{"formula": "amorphous GeSe2", "case": "reaction Ge-Se + HCl → Ge-Cl + H-Se of one molecule with one Ge-Se bond, at one 2.44 Å bond picked for a low transition state, with the attacked Ge bonded to 2 Se, and the leaving Se to 2 Ge at an angle of 94° to the bond", "xc": "PBE0-D3(BJ) on r2SCAN+rVV10 geometries", "remark": "a learned potential made the glass; the attacked bond doesn't fully break", "calculated HOMO–LUMO gap of the transition-state cell at Γ [eV]": 2.33, "calculated Γ-point electronic gap of the cell in the reaction's final state [eV]": 2.51}